Formula  Symmetry  Case  Method  Remark  Result
MgZn₂O₃  P3m1  Ga-for-Zn substitution (site 1 of 4), dopant: Ga, 25%  GGA-PBE  -  calculated HOMO-LUMO gap 0.000 eV
Sn₂SiGeO₈  Immm  Bi-for-Sn substitution, dopant: Bi, 25%  GGA-PBEsol  -  calculated HOMO-LUMO gap 0.000 eV; calculated width of the largest electronic gap close to E_F 0.217 eV
GeSb2S2Te2  R3m  neutral Ge vacancy, 28-atom cell  rev-vdW-DF2  -  calculated HOMO-LUMO gap 0.000 eV
half-Heusler ZrCoSb  F-43m  Te substituting for Sb, 1 in 8  r²SCAN  -  calculated HOMO-LUMO gap 0.000 eV
SnSi7  P-4m2  Ga substituting for Si (site 2 of 4), 1 in 28  DFT-LDA  -  calculated HOMO-LUMO gap 0.000 eV
Cd₃Hg₃Se₂Te₄  P3m1  In-for-Cd substitution (next to 3 Se and 1 Te), substituted fraction x = 1/9  PW91  doubtful: the moment doesn't fit the electron count, so bands are partly filled on this k-mesh  calculated HOMO-LUMO gap 0.000 eV
W3MoS7Se  P3m1  neutral W vacancy (site 3 of 3), 48-atom cell  PBE+D3(BJ)  -  calculated HOMO-LUMO gap 0.000 eV
α-SrSi₂  -  As-for-Si substitution, substituted fraction x = 1/16  r²SCAN  -  calculated HOMO-LUMO gap 0.000 eV
Ag₄SSe  Amm2  Bi-for-S substitution, substituted fraction x = 1/4  GGA-PBE  -  calculated HOMO-LUMO gap 0.000 eV
Ga₂PAs  P3m1  Sn-for-Ga substitution (site 4 of 6), substituted fraction x = 1/18  PBEsol+D3(BJ)  -  calculated HOMO-LUMO gap 0.000 eV
α-GeSe  Pnma  Al-for-Ge substitution, dopant: Al, 25%  rev-vdW-DF2  -  calculated HOMO-LUMO gap 0.000 eV
GaB4P5  Cm  neutral P-on-B antisite (site 4 of 4), 30-atom cell  PBE+D3(BJ)  -  calculated HOMO-LUMO gap 0.000 eV
SiGe₃  P-6m2  -  GGA-PBEsol  -  calculated HOMO-LUMO gap 0.110 eV
Ta₃NbAs₃P  C2  Ti-for-Nb substitution, substituted fraction x = 1/4  GGA-PBE  doubtful  calculated HOMO-LUMO gap 0.000 eV
InGaAs₂  P3m1  -  PBE+D4  -  calculated HOMO-LUMO gap 0.000 eV
WMoSSe₃  Pmn2₁  neutral Mo-on-S antisite, 24-atom host supercell  rVV10  -  calculated HOMO-LUMO gap 0.000 eV
Cd2Zn2SiGeS8  C2/m  -  r²SCAN  -  calculated HOMO-LUMO gap 0.334 eV
BiSbTe3  -  neutral Sb-on-Te antisite (next to 4 Bi and 2 Sb) in a sheet, 20-atom cell  GGA-PBEsol  -  calculated HOMO-LUMO gap 0.000 eV
hexagonal GeSb₄Te₇  -  neutral O interstitial, 36-atom host supercell  GGA-PBE  -  calculated HOMO-LUMO gap 0.015 eV
GaIn₂AsSb₂  P3m1  neutral In monovacancy (next to 3 As and 1 Sb), 24-atom host supercell  GGA-PBE  -  calculated HOMO-LUMO gap 0.000 eV
CdZn₂O₃  P3m1  -  PBE+D3(BJ)  -  calculated HOMO-LUMO gap 0.105 eV
half-Heusler YPtBi  -  neutral Pt monovacancy, 24-atom host supercell  LAK  -  calculated HOMO-LUMO gap 0.000 eV
AlGaH₆  Imma  Sn-for-Al substitution, substituted fraction x = 1/4  DFT-LDA  -  calculated HOMO-LUMO gap 0.000 eV
Au2Pb  Fd-3m  Al substituting for Pb, 1 in 8  mBJ  -  calculated HOMO-LUMO gap 0.000 eV
Bi₂InSbTe₆  -  neutral Te monovacancy (site 4 of 6) in a sheet, 20-atom host supercell  GGA-PBEsol  -  calculated HOMO-LUMO gap 0.000 eV
Cs₂AgInBr₃Cl₃  Fmm2  neutral In self-interstitial, 30-atom host supercell  GGA-PBEsol  -  calculated HOMO-LUMO gap 0.000 eV
Pb2SSe  P4/nmm  neutral Pb-on-Se antisite, 32-atom cell  GGA-PBEsol  -  calculated HOMO-LUMO gap 0.000 eV
Mg₂SnSiN₄  I-4  Bi-for-Mg substitution (site 1 of 2), substituted fraction x = 1/8  GGA-PBEsol  -  calculated HOMO-LUMO gap 0.000 eV
Te5Se4  P1  Sb substituting for Se (site 2 of 4), 1 in 16  GGA-PBE  doubtful  calculated HOMO-LUMO gap 0.000 eV
Cd₅Hg₂ZnSe₈  P1  -  PBE+D3  -  calculated HOMO-LUMO gap 0.179 eV
TaNbSb₂  Imm2  -  LDA (VWN)  -  calculated HOMO-LUMO gap 0.000 eV
Na₂PdC₂  P-3m1  B-for-C substitution, ε_biaxial = -1.2%, strain plane (0001) in the ordered-cell basis, B doping level 8.33%  HSE  -  calculated HOMO-LUMO gap 0.542 eV; total magnetic moment per cell 1 μ_B; maximum local spin moment 0.280 μ_B